{"compound": "WBaN3", "space_group": "C2/m", "system": "(010) slab, slab thickness = 3.9 Å", "method": "HSE", "calculated band-gap energy [eV]": 1.6}
{"compound": "BaRhPt2Ga4", "space_group": "R-3m", "system": "(10-10) surface, 4.9 Å film", "method": "r²SCAN+SOC", "calculated band-gap energy [eV]": 0.0}
{"compound": "La3Pd2NiSn3", "space_group": "P-62m", "method": "HSE", "calculated band-gap energy [eV]": 0.0}
{"compound": "AlAg3", "space_group": "C2/c", "method": "HSEsol", "calculated band-gap energy [eV]": 0.0}
{"compound": "NiCo2TiSi2", "space_group": "Pmn21", "system": "(100) slab, slab thickness = 3.6 Å", "method": "HISS", "calculated band-gap energy [eV]": 0.3}
{"compound": "Cu4PdMg5", "space_group": "P4/mmm", "system": "(110) slab, slab thickness = 8.8 Å", "method": "HSE", "calculated band-gap energy [eV]": 0.0}
{"compound": "NbTi2", "system": "(001)-oriented film, around 13 angstroms thick, outermost titanium swapped out for tantalum", "method": "HSE", "calculated band-gap energy [eV]": 0.0}
{"compound": "Rh2Mg", "system": "(10-10)-oriented film, around 13 angstroms thick, outermost magnesium swapped out for aluminum", "method": "HSE12s", "calculated band-gap energy [eV]": 0.0}
{"compound": "Mo4W3Ta", "space_group": "Immm", "system": "(010) slab, slab thickness = 11.2 Å", "method": "r²SCAN", "calculated band-gap energy [eV]": 0.0}
{"compound": "SiSn", "space_group": "P4322", "system": "(001) slab, H-terminated 5.9 Å slab", "method": "MS-B86bl", "calculated band-gap energy [eV]": 2.1}
{"compound": "PuCaO4", "space_group": "R-3m", "system": "(11-20) slab, slab thickness = 5.8 Å", "method": "r²SCAN", "remark": "doubtful", "calculated band-gap energy [eV]": 0.0}
{"compound": "AlGa4In2ScAs8", "space_group": "Pm", "method": "evGW@r²SCAN", "calculated band-gap energy [eV]": 1.0}
{"compound": "ZnAu4Ge", "space_group": "Fddd", "system": "(010) slab, slab thickness = 4.5 Å", "method": "HSEsol", "calculated band-gap energy [eV]": 0.0}
{"compound": "ScTaCo2Bi2", "space_group": "Pmn21", "system": "(100) surface, 6.4 Å film", "method": "LDA", "remark": "doubtful: the gap is so narrow that the bands may be crossed or inverted", "calculated band-gap energy [eV]": 0.0}
{"compound": "SnMgNa2Se4", "space_group": "I-4", "system": "(100) slab, slab thickness = 6.9 Å", "method": "HSE", "calculated band-gap energy [eV]": 2.7}
{"compound": "Ag4Hg2Sn2Se7S", "space_group": "Pm", "method": "LDA", "calculated band-gap energy [eV]": 0.0}
{"compound": "TaAu", "system": "(101) film, about 12 Å thick ({111} on the underlying cubic axes)", "method": "HISS", "calculated band-gap energy [eV]": 0.0}
{"compound": "Ba5Mg4Ga", "space_group": "P4/mmm", "method": "r²SCAN", "calculated band-gap energy [eV]": 0.0}
{"compound": "ScInTe3", "space_group": "Cmc21", "system": "sheet, 1 layer", "method": "LDA", "calculated band-gap energy [eV]": 0.4}
{"compound": "AlY2CaO", "space_group": "P4/mmm", "method": "HISS", "calculated band-gap energy [eV]": 0.0}
{"compound": "CaScCu2Ga2", "space_group": "P-3m1", "system": "(11-20) surface, 8.6 Å film", "method": "TASK", "calculated band-gap energy [eV]": 0.0}
{"compound": "ScCuIn", "space_group": "P-62m", "system": "(10-10) surface, 6.3 Å film", "method": "HISS", "calculated band-gap energy [eV]": 0.0}
{"compound": "CdCs2GeTe4", "space_group": "I-42m", "system": "(100) slab, slab thickness = 4.5 Å", "method": "HSE", "calculated band-gap energy [eV]": 2.2}
{"compound": "In2Y3La", "system": "(110)-oriented film, film thickness ca. 9 Å, Miller–Bravais indices {10-10} in the hexagonal parent, Al substitution at the outermost In positions", "method": "HSEsol", "calculated band-gap energy [eV]": 0.0}
{"compound": "CdMgSSe", "space_group": "Pm", "system": "(010) slab, slab thickness = 18.7 Å", "method": "HSE", "calculated band-gap energy [eV]": 2.8}
{"compound": "Zn3La2Mg3", "space_group": "R3m", "method": "HSE", "calculated band-gap energy [eV]": 0.0}
{"compound": "Ir2CaO6", "space_group": "P-31m", "method": "HSE", "calculated band-gap energy [eV]": 0.0}
{"compound": "YCuPb", "space_group": "P63mc", "method": "HSE", "calculated band-gap energy [eV]": 0.0}
{"compound": "ZrAuInTe3", "system": "(010)-oriented film, ~8 Å thick, indexed on the ordered crystal's axes", "method": "LDA", "calculated band-gap energy [eV]": 0.0}
{"compound": "ReSeTe", "space_group": "F-43m", "system": "(110) slab, slab thickness = 9.0 Å", "method": "HISS+SOC", "remark": "doubtful: so small a gap may close between the k-points", "calculated band-gap energy [eV]": 0.1}
{"compound": "Al8Rh", "space_group": "I4/mmm", "method": "HSE", "calculated band-gap energy [eV]": 0.0}
{"compound": "Pd2Pt2Co", "space_group": "I4/mmm", "method": "HSE", "calculated band-gap energy [eV]": 0.0}